Simulation summary

Crystal; System; Method; Remark; Result
vacant O site in amorphous In–Ga–Zn oxide (In:Ga:Zn = 2:3:1); number of atoms: 174, sample index: 6, Fermi level: CBM, reference: ½O2; HSE06; "a learned potential made the glass; not checked against measurements; a lower path may be missing"; E_f + E_m (lowest formation energy, long-range migration barrier), q = +2 3.89 eV
CH3NCH adsorbed on Co/Si-terminated CoSi2(110); -; rev-vdW-DF2; this method missed its lab check; E_f [CH4(g)/NH3(g)/H2(g) reference] 1.62 eV
gas-phase dissociation SiF3(NMe2) → SiF2(NMe2) + F; -; r2SCAN-D4//ωB97X-D3(BJ); not checked against measurements; dissociation energy at 0 K 6.78 eV
gas-phase reaction InH2(OiPr) → InH2(OH) + propene; -; PBE0-D3(BJ); not checked against measurements; "ΔrH(298 K) 65.4 kJ mol⁻¹; reaction entropy ΔS_r (298 K, 1 bar) 167 J/(mol K)"
bare, unpassivated amorphous InGaZnO4; "surface Zn atom (bonded to 3 O, and to F of the adsorbate; 1.8 Å below the adsorbate-free surface's top heavy atom) beside intact adsorbed ClF3, adsorbed at a surface density of 0.86 × 10¹⁴ per cm²"; r2SCAN ΔSCF on r2SCAN+rVV10 geometries; "its lab check passed, but had no case like this; one small patch, and a learned potential made the glass; partly dissociated, with a bond stretched by over 18%; at best metastable, as a reacted form is lower"; "Zn 2p3/2 chemical shift referenced to the substrate's own Zn 2p3/2 line 0.51 eV; Zn 2p3/2 initial-state shift vs. the substrate line 0.29 eV; core-hole screening contribution to the Zn 2p3/2 BE shift relative to the substrate signal 0.22 eV"
O inserted interstitially at a Σ3 symmetric tilt grain boundary in BCC Mo (boundary plane (111), tilt axis [1-10]); uniaxial tensile strain along the GB normal at 0 K with fixed transverse dimensions, one oxygen atom per 0.17 nm² of GB, bicrystal of 30 sites, 4.5 Å wide at its narrowest, 14 Å between GBs; RPBE; not checked against measurements; relative change in theoretical tensile strength from the clean GB -48.5 %
the gas-phase dissociative electron attachment e⁻ + TaCl2Br3 → TaCl2Br2 + Br⁻; -; ωB97M-V//ωB97X-D3(BJ); not checked against measurements; thermodynamic energy threshold E_thr at 0 K -0.55 eV
wurtzite Al0.83Sc0.17N with Lu on 2.08% of the cation sites; stress-free, one quasi-random Al39Sc8LuN48 cell; PBEsol; the same calculation in r2SCAN+rVV10 missed its lab check; "high-frequency dielectric constant perpendicular to the c axis 5.06; electronic dielectric constant along [0001] 5.30"